Calculated properties

According to r2SCAN ΔSCF on HSE06 geometries, an Al atom (bonded to 3 O at 1.67 to 1.78 Å and 1 F at 1.76 Å; bonded to the added F; 1.2 Å into the amorphous Al2O3 from the interface) at an O vacancy with added 2 F (charge 0; 1.8 Å into the amorphous Al2O3 from the interface) in a stack of a-Al2O3 on a-SiO2 (remark: atoms' shifts narrowly missed their lab check; one small model of the interface; includes a wider rearrangement of the stack; the frozen core made Al's shifts 12% off in test molecules) has an Al 2p core-level shift (CLS) referenced to the same atom in the defect-free cell of 0.57 eV.
At the DLPNO-CCSD(T)/CBS//B3LYP-D4 plus ωB97M-V/SMD solvation level, the cleavage of the Si–N bond of the silicon nitride cluster model Si(NH2)2(OH)-NHSiH3 by H3PO4 in aqueous solution (3 further explicit waters, etchant at 1 mol/L, associative path) (remark: this method missed its lab check) shows a G(INT3, adduct) − G(separated reactants) at 25 °C of -31.6 kJ/mol, a G(TS4) − G(separated reactants) at 25 °C (TS4 involving 3 H transfers) of 11.4 kJ/mol, a Gibbs free energy of the fourth intermediate (adduct) relative to the separated reactants at 25 °C of -44.2 kJ/mol and a G_rel of the 5th TS (Si-N bond scission, T = 25 °C, referenced to separated reactants) of -13.0 kJ/mol.
At the level of a mean-field microkinetic model on rev-vdW-DF2 (worse than guessing on published processes), thermal ALD of Co on Co(0001) from Co(CH2CHCH2)(CO)3, then O3 (doses: 10 Pa for 2 s then 100 Pa for 10 s, with 5 s purges) (remark: this model missed its lab check; the growth of metal is probably false, as such processes give oxides; may miss an oxide, with no Hubbard U; the model has no sink for the precursor's carbon, so any that stays limits growth; saturation is unsure, as dense layers rebuild the surface; self-limited growth) shows a net areal density of Co atoms added per cycle at 100 °C of 4.2 atoms/nm², a net areal density of Co atoms added per cycle at 200 °C of 6.2 atoms/nm², a net areal density of Co atoms added per cycle at 300 °C of 6.7 atoms/nm² and a net areal density of Co atoms added per cycle at 400 °C of 11 atoms/nm².
According to PBEsol, the band of the antisymmetric C-H stretch of CH3 bonded to N (the lower in wavenumber of 2 such; 2 modes per cell) at the reacting site after the step SiMe3(NMe2) → SiMe3* + NMe2* on bare GaAs(110) (1.4 nm² cell) (remark: the product may have lower forms) has a mean bond distance of the stretching bonds of 1.113 angstrom.
At the HSE06 level, the complex formed by a N-on-O substitution and a Na-on-Zn substitution in wurtzite ZnO (space group P63mc) (charge +2, spin 1, about C1 symmetry, nucleus: Zn with 3 O at 1.93 Å and 1 N at 2.08 Å, 2.08 Å from the atom with the most spin) (remark: the isotropic part lacks core polarization) shows a zinc-67 hyperfine interaction along the principal axis of weakest coupling of 3.08 MHz, a principal component of A(⁶⁷Zn) with the second-largest absolute value of 3.83 MHz and a principal component of A(⁶⁷Zn) with the largest absolute value of 13.3 MHz.
According to PBEsol on HSE06 geometries, Pd on Al's site in wurtzite AlN (space group P63mc) (charge +2, spin 1/2, about Cs symmetry, nucleus: Al with 4 N at 1.86 to 1.90 Å, 3.21 Å from the atom with the most spin, mean of 2 alike) has a quadrupole coupling constant CQ(²⁷Al) of 5.00 MHz and a N↑ − N↓ in the atom's Voronoi cell of 0.011 electrons.
At the r2SCAN+rVV10 level, the reaction CH3* + H* → CH4(g) (recombinative desorption) at two top atoms that face each other across a trough (In-CH3 and N-H) on otherwise clean InN(10-10) (1.61 nm² cell) (remark: not checked against measurements) shows a reaction energy to the separated products of 1.22 eV, an energy of reaction to the adsorbed products (desorption not included) of 0.96 eV and a product desorption energy of 0.27 eV.
According to rev-vdW-DF2//r2SCAN+rVV10, Si(111)-(2×2) with adatoms and rest atoms and 5.9 HF nm⁻² adsorbed on the initially clean surface (1.53 nm² cell) (remark: a rebuilt layer, which a real surface needn't reach; r2SCAN+rVV10 missed its lab check on level shifts) has a shift of the vacuum level from the unmodified surface, relative to the potential deep in the slab of 0.66 eV.
According to r2SCAN+rVV10, the reaction Hf-O + HCl → Hf-Cl + H-O of one molecule with one Hf-O bond in vitreous Hf2Si2O5N2 (at one 2.02 Å bond picked for a low transition state, with the attacked Hf bonded to 3 O and 2 N, and the leaving O to 1 Si and 1 Hf at an angle of 104° to the bond) (remark: a learned potential made the glass) has a zero-point shift in the energy of the molecular precursor state at the bond (free gas and empty glass as reference) of 0.07 eV.
According to r2SCAN+rVV10, a polar o-phase (Pca21) Hf0.5Zr0.5O2 (101) film with 8 layers of metal ions and vacuum on both sides (polar axis c, Hf and Zr in alternate planes, with 1 HF taken up on each face per 37 Å² cell) (remark: not checked against measurements; it may have no barrier to the lower form; only metastable) has an interlayer spacing between cation layers 7 and 8 (numbered from the positively polarized surface) of 1.686 angstrom.
At the r2SCAN+rVV10 level, a single zinc atom on the (100) face of tantalum (remark: this method missed its lab check on metal adatoms) shows an atomic adsorption energy with respect to the isolated atom (negative means binding) of -1.948 eV.
According to r2SCAN+rVV10, one Au atom adsorbed on the Ag(111) slab with an applied equibiaxial tensile strain of 1.5% has an adatom–Ag bond length (shortest) at the most stable site of 2.69 angstrom, a height above the topmost atom of the clean surface at the most stable adsorption site of 2.03 angstrom, a Bader charge at the lowest-energy site of -0.33 e, an adatom local spin magnetic moment, magnitude, by Hirshfeld analysis at the energetically most favorable site of 0.00 Bohr magnetons and a relative energy of the hcp site with respect to the fcc site of 0.016 eV.
At the HSE06 ΔSCF on r2SCAN+rVV10 geometries level, a surface Ga atom (bonded to 3 O, and to Cl of the adsorbate; 0.2 Å below the adsorbate-free surface's top heavy atom) beside reacted AlMe2Cl (split into CH3AlCl (on Ga and O) and CH3 (on Ga)) on adsorbate-free β-Ga2O3(010) (coverage 0.73 per nm²) (remark: its lab check passed, but had no case like this; the surface is metastable, as it has a lower form; its calibration, in a metal, may not carry over; other products may be lower) shows an EB(Ga 2p3/2) (adsorbate-free surface E_vac = 0, calibrated to one experimental line) of 1123.33 eV.
At the LAK on r2SCAN geometries level, a Ga atom (bonded to 4 O; 3.74 Å from the defect) at interstitial H (charge -1; as H on metal; nearest metals Ga at 1.5 Å, Zn at 2.3 Å, Ga at 3.1 Å, Ga at 3.2 Å and Ga at 3.2 Å) in amorphous mixed oxide of indium, gallium and zinc in the atomic proportions 1:2:1 (remark: such values missed their lab check; a learned potential made the glass; usually not the lowest form at this charge) shows a quadrupole interaction constant C_Q of the ⁷¹Ga nucleus of -21.6 MHz.
At the PBEsol level, the band of the rock of CH3 bonded to Si (mixed with the antisymmetric Si-C stretch of CH3 bonded to Si; the 3rd highest in wavenumber of 3 such; 2 modes per cell) at the reacting site before the step O-SiMe3* + AlMe3 → O-AlMe2* + SiMe4 (earlier: SiMe3(NMe2) binds at O-H and loses NMe2 as HNMe2) on hydroxylated α-Al2O3(0001), with 15.3 bridging OH per nm² (1.4 nm² cell) (remark: not checked against measurements) shows an absolute IR intensity A per cell (E-field perpendicular to the surface) of 2.8 km/mol.
At the r2SCAN+rVV10 level, a free-standing (100) film of 6 cation layers cut from antipolar orthorhombic (Pbca) ZrO2 (indexed on a 10.1 × 5.3 × 5.1 Å cell, with 1 H2O taken up on each face per 27 Å² cell) (remark: not checked against measurements; the bare film is only metastable; sensitive to the arrangement of H) shows a ΔIP vs. bare film (bulk VBM reference, mean of both surfaces) of -0.74 eV.
At the optB88-vdW on rev-vdW-DF2 geometries level, an ordered monolayer of the thiol C2H6S (R-SH → RS* + ½ H2, R = ethyl) on bare Ir(111) (remark: this kind of calculation missed its lab check) shows a molecular areal density of lowest energy per molecule (candidates 3.93, 4.49 and 5.24) of 3.93 molecules/nm².
According to binary-encounter-Bethe (BEB) theory on Hartree-Fock orbitals with an ωB97M-V threshold, gaseous SbMe2(NEt2) (name: (diethylamido)dimethylantimony) (remark: not checked against measurements) has a Maxwellian electron-impact ionization rate coefficient at Te = 2 eV of 1e-15 m³/s, a Maxwellian electron-impact ionization rate coefficient at Te = 3 eV of 6.3e-15 m³/s, a Maxwellian electron-impact ionization rate coefficient at Te = 5 eV of 3.5e-14 m³/s and a Maxwellian electron-impact ionization rate coefficient at Te = 10 eV of 1.7e-13 m³/s.
At the PBEsol ΔSCF on r2SCAN+rVV10 geometries level, a C atom (bonded to 3 F and C; C-F 1.33 to 1.37 Å, C-C 1.52 Å) of intact adsorbed hexafluoroacetylacetone (enol) on fluorinated monoclinic HfO2(001), with 7.6 bridging F per nm² (coverage 0.95 per nm²) (remark: its lab check passed, but had no case like this; one of several forms of this termination; the surface is metastable, as it has a lower form; at best metastable, as a reacted form is lower) shows an EB(C 1s) (adsorbate-free surface E_vac = 0, calibrated to one experimental line) of 297.40 eV.
According to PBEsol, off-center Cl on Al's site in Al6Re (space group Cmcm) (the 8f Al site) (remark: not checked against measurements; a lower pair with a displaced host atom isn't counted; only metastable, as the same atoms are lower as a pair) has a ΔEf relative to the most stable Cl site (Al-rich limit set by E_f = 0 for a native defect) of 1.16 eV, a ΔEf relative to the most stable Cl site (Re-rich limit set by E_f = 0 for a native defect) of 0.02 eV and a defect formation energy relative to the lowest-energy Cl site, with chemical potentials halfway between their extremes of 0.24 eV.
According to ωB97M-V//r2SCAN+rVV10, the etch step *Y + *OH + HF(g) + HF(g) → *Y-F + HF(g) + H2O(g) (HF turning OH into H2O, with a second HF as the proton's relay) on hydroxylated bixbyite Y2O3(111), with 3.1 bridging OH per nm² (1.94 nm² cell) (remark: not checked against measurements; the product is barely a minimum) has an energy of the adsorbed product state with respect to the separated reactants of -2.33 eV and a ΔE_des for both gaseous products of 1.73 eV.
At the r2SCAN level, Sn segregated at the Σ9 (114)[1-10] symmetric tilt grain boundary in fcc Rh (substituting for Rh 0.7 Å from the boundary plane, one solute atom per 1.23 nm²) (remark: this method missed its lab check) shows an energy change on moving the solute from a substitutional site in bulk Rh to the segregation site of -0.12 eV.
According to r2SCAN+rVV10//rev-vdW-DF2, the reaction Cu(hfac)(vtms)* → Cu(hfac)* + vtms* on Al-terminated θ-CuAl2(001) precovered with 5.5 C2H5 per nm² (1.83 nm² cell, hfac: hexafluoroacetylacetonate, vtms: vinyltrimethylsilane, SiC5H12) (remark: the same calculation in rev-vdW-DF2 missed its lab check on clean surfaces' barriers; the surface itself rearranges; no saddle was found on the path) has a maximum energy along the proposed reaction path, relative to the gas-phase reactant of 0.38 eV.
According to PBEsol on HSE06 geometries, the complex formed by a Mg-on-Si substitution and a Mg-on-Si substitution in 4H-SiC (space group P63mc) (4H polytype, charge +1, spin 5/2, on the hexagonal site of Si and the quasi-cubic site of Si, about Cs symmetry) (remark: not a gapped ground state in this method) has a total net spin on carbon atoms of 4.42 electrons, a total net spin on magnesium atoms of 0.24 electrons and a total net spin on silicon atoms of 0.34 electrons.